With r²SCAN+rVV10, we obtain for RbLa2AsS2 [#164] a D_calc of 4.61 g/cm^3, an energy relative to the most stable decomposition products of 4 meV per atom and an atomization energy per atom of 5.15 eV per atom.
Calculations on pyrochlore Lu2V2O7 [#227] with r²SCAN+U yield a D_calc of 7.71 g/cm^3 and an energy relative to the most stable decomposition products of 35 meV per atom.
With r²SCAN+U+rVV10, we obtain for MnMoTeBr3 [#6] a D_calc of 5.04 g/cm^3.
Calculations on CaCo2SiAs [#123] with DFT (r2SCAN) yield a D_calc of 5.56 g/cm^3, an energy relative to the most stable decomposition products of 144 meV per atom, an atomization energy per atom of 4.38 eV per atom and a N(EF) of 0.47 per eV per atom.
With DFT (r2SCAN), we obtain for Ra2ReTcO6 [#225] a D_calc of 10.14 g/cm^3, an energy relative to the most stable decomposition products of 49 meV per atom and an atomization energy per atom of 5.63 eV per atom.
With DFT (PBE), we obtain for Na2LuIO6 [R3] a D_calc of 5.26 g/cm^3, an energy relative to the most stable decomposition products of 8 meV per atom and an atomization energy per atom of 4.25 eV per atom.
With DFT (PBE), we obtain for CeAsTe [#62] a D_calc of 6.89 g/cm^3, an energy relative to the most stable decomposition products of 36 meV per atom, an atomization energy per atom of 4.41 eV per atom and a N(EF) of 1.75 per eV per atom.
With r²SCAN+U, we obtain for CaFeTc2O6 [#137] a D_calc of 5.81 g/cm^3 and an energy relative to the most stable decomposition products of 4 meV per atom.
Calculations on BaNiSiO4 [#33] with r²SCAN+U yield a D_calc of 4.75 g/cm^3 and an energy relative to the most stable decomposition products of 57 meV per atom.
Calculations on Li2CuN [#194] with r²SCAN+rVV10 yield a D_calc of 3.59 g/cm^3, an atomization energy per atom of 3.38 eV per atom and a N(EF) of 0.053 per eV per atom.
With r²SCAN+U, we obtain for RaFeO3 [#12] a D_calc of 7.67 g/cm^3 and an energy relative to the most stable decomposition products of 55 meV per atom.
Calculations on BaPd2B2C [#139] with DFT (r2SCAN) yield a D_calc of 7.41 g/cm^3, an energy relative to the most stable decomposition products of 120 meV per atom, an atomization energy per atom of 5.38 eV per atom and a N(EF) of 0.28 per eV per atom.
With r²SCAN+rVV10, we obtain for Na5AuSb2 [#166] a D_calc of 4.30 g/cm^3, an energy relative to the most stable decomposition products of 11 meV per atom and an atomization energy per atom of 2.41 eV per atom.
Calculations on AuIn2SnP3 [#156] with r²SCAN+rVV10 yield a D_calc of 5.68 g/cm^3 and an atomization energy per atom of 3.48 eV per atom.
With DFT (r2SCAN), we obtain for NiPtAl3 [C2/m] a D_calc of 7.52 g/cm^3, an energy relative to the most stable decomposition products of 15 meV per atom, an atomization energy per atom of 5.07 eV per atom and a N(EF) of 0.19 per eV per atom.
Calculations on BaAl2Si2 [#62] with DFT (r2SCAN) yield a D_calc of 3.51 g/cm^3, an energy relative to the most stable decomposition products of -88 meV per atom, an atomization energy per atom of 4.08 eV per atom and a N(EF) of 0.07 per eV per atom.